DFT results

When In6NP4As (R3) (+2% (0001) biaxial strain, out-of-plane dimension fixed) is calculated with PBEsol, the elastic strain energy is 9.530 meV atom⁻¹ and the mean biaxial stress (tension positive) is 3.068 GPa.
When TiNH (F-43m) (+4.5% shear, axes [001] and [110]) is calculated with PET-OMat-S (machine-learned potential), the elastic strain energy is 5.351 meV atom⁻¹ and the shear stress component is 4.382 GPa.
We ran r2SCAN on TaNbBi2 (Pmm2) (+2% (010) biaxial strain, out-of-plane dimension fixed) and found that its elastic strain energy is 13.23 meV atom⁻¹ and its mean biaxial stress (tension positive) is 4.372 GPa.
When Sn2Si3Ge5 (R3m) (+2.25% shear, axes [0001] and [1-100]) is calculated with GFN1-xTB (tight binding), the elastic strain energy is 1.000 meV atom⁻¹ and the shear stress component is 0.568 GPa.
We ran EAM (force field) on TaMo3 (Immm) (+3% shear strain between [010] and [001]) and found that its elastic strain energy is 5.037 meV atom⁻¹ and its shear stress component is 3.317 GPa.
We ran PBEsol on CaMgS2 (P4/mmm) ((001) biaxial strain, ε = +2.4%) and found that its elastic strain energy is 10.59 meV atom⁻¹ and its mean biaxial stress (tension positive) is 3.320 GPa.
We ran PET-OMat-S (machine-learned potential) on B2 NiMn (Pm-3m) (uniaxial ε_[110] = +1.6%, ε_⊥ = 0) and found that its elastic strain energy is 2.420 meV atom⁻¹ and its uniaxial stress (tension positive) is 3.899 GPa.
When Rb2Ca2SbBi (P4mm) (uniaxially strained by +3% along [100]) is calculated with LDA, the elastic strain energy is 3.431 meV atom⁻¹ and the uniaxial stress (tension positive) is 0.990 GPa.
When TlSe-type InGaTe2 ((110) biaxial strain, ε = -1%) is calculated with r2SCAN, the elastic strain energy is 1.148 meV atom⁻¹ and the mean biaxial stress (tension positive) is -0.609 GPa.
We ran MACE-MPA-0 (machine-learned potential) on Ba4BiAsO8 (Cmmm) (-0.75% uniaxial strain along [100]) and found that its elastic strain energy is 0.306 meV atom⁻¹ and its uniaxial stress (tension positive) is -0.763 GPa.
When rock-salt MgSe (Fm-3m) (uniaxially strained by +2.4% along [001]) is calculated with LDA, the elastic strain energy is 3.843 meV atom⁻¹ and the uniaxial stress (tension positive) is 2.528 GPa.
We ran r2SCAN-L on In3GaP2As2 (Amm2) (+1.12% shear, axes [100] and [010]) and found that its elastic strain energy is 0.220 meV atom⁻¹ and its shear stress component is 0.235 GPa.
We ran LDA on CuAu-ordered GaAlAs2 (P-4m2) (-2.25% biaxial strain in the (100) plane, other dimensions held) and found that its elastic strain energy is 13.31 meV atom⁻¹ and its mean biaxial stress (tension positive) is -4.404 GPa.
We ran r2SCAN on Al3P2As (P3m1) (+2.25% biaxial strain in the (0001) plane, other dimensions held) and found that its elastic strain energy is 13.70 meV atom⁻¹ and its mean biaxial stress (tension positive) is 4.385 GPa.
When wurtzite ZnO (P6_3mc) (+2.4% (10-10) biaxial strain, out-of-plane dimension fixed) is calculated with r2SCAN, the elastic strain energy is 13.38 meV atom⁻¹ and the mean biaxial stress (tension positive) is 7.213 GPa.
We ran r2SCAN+D3(BJ) on SrPtTeO6 (P312) ((0001) biaxial strain, ε = -1.5%) and found that its elastic strain energy is 5.586 meV atom⁻¹ and its mean biaxial stress (tension positive) is -4.263 GPa.